Within r²SCAN, the Sr-Ca-Ir compound SrCa3Ir (No. 12) is found to have a resistivity times mean free path along worst axis of 36.1 ×10⁻¹⁶ Ω m².
Bi1 Br2 Sb1 Sr4 (No. 10) was studied in r2SCAN+rVV10 shifted to the HSE06 gap, where its calculated onset above band gap equals 0.09 eV, its onset of direct absorption at 10 per μm equals 2.09 eV, its direct absorption at 589 nm equals 11 per μm and its efficiency of an ideal solar cell 0.5 μm thick by direct absorption equals 29.4 %.
sodium scandium aluminum oxide (Na4Sc3AlO8) (No. 166) was studied in r²SCAN, where its r2SCAN gap without the coupling equals 4.46 eV.
Within r²SCAN, the Ba-Zn compound Ba3Zn5 (No. 12) is found to have a mean Bader charge (Ba) of 1.03 e and a mean Bader charge (Zn) of -0.62 e.
Within r²SCAN, V5W4Zn (P4/mmm) is found to have a bulk modulus of 210 GPa.
F1 Nd1 S1 (No. 129) was studied in r²SCAN, where its hole mass (in the ab plane) equals 0.46 m_e and its hole mass (along c) equals 5.7 m_e.
Within r²SCAN, the Ag-Zr-Al compound Ag2ZrAl (No. 99) is found to have an energy of formation of -0.2 eV per atom.
Within r²SCAN, titanium niobium tin carbide (TiNbSnC) (No. 186) is found to have an energy of formation of -0.6 eV per atom.
MnPdCuAu (I-4m2) was studied in r²SCAN, where its shear modulus equals 56.1 GPa, its Young's modulus equals 150 GPa, its Poisson ratio equals 0.34, its density equals 12 g/cm³, its hydrostatic bulk modulus equals 151 GPa and its universal anisotropy index equals 0.72.
Within r²SCAN, ThCr2Si2-type TbIr2Si2 is found to have a resistivity times mean free path along worst axis of 20.4 ×10⁻¹⁶ Ω m².
Within r²SCAN, S1 Se2 Zr2 (No. 12) is found to have an energy of formation of -1.7 eV per atom.
the Mg-Pt-In compound MgPt4In3 (No. 139) was studied in r²SCAN, where its states at the Fermi level per eV per atom of its element (Pt 5d) equals 0.21, its states at the Fermi level per eV per atom of its element (In 5s) equals 0.063 and its states at the Fermi level per eV per atom of its element (In 5p) equals 0.25.
Within r²SCAN, the Zr-V-Mo compound Zr2VMo3 (No. 166) is found to have a plasma frequency of 4.41 eV, a rms Fermi velocity of 4.29 ×10⁵ m/s, a resistivity times mean free path of 12.4 ×10⁻¹⁶ Ω m², a lowest plasma frequency of 3.57 eV, a highest plasma frequency of 4.78 eV and a resistivity times mean free path along best axis of 10.8 ×10⁻¹⁶ Ω m².
Li2InVF6 (P1) was studied in r2SCAN+U, where its nearest neighbours (Li–F) equals 1.81 Å, its nearest neighbours (V–F) equals 1.87 Å and its nearest neighbours (In–F) equals 2.59 Å.
Within r2SCAN+rVV10, C7H6O4S3 (P21/c) is found to have an electrons per atom (filled shells, S 3p) of 3.8 and a band centre from the valence band top (filled shells, S 3p) of -3.26 eV.
RbNiIrCl6 (P312) was studied in r2SCAN+U+rVV10, where its mean Bader basin volume (Rb) equals 28.3 Å³, its mean Bader basin volume (Ni) equals 10.1 Å³, its mean Bader basin volume (Ir) equals 14.8 Å³ and its mean Bader basin volume (Cl) equals 27.7 Å³.